At the CCSD(T)//ωB97X-D3(BJ) level, the protolytic elimination of HBr from BBr$_{3}$ + CH$_{3}$OH to form BBr$_{2}$OCH$_{3}$ in the gas phase shows a ΔH$_{rxn}$ at 298 K of -79.8 kJ mol⁻¹.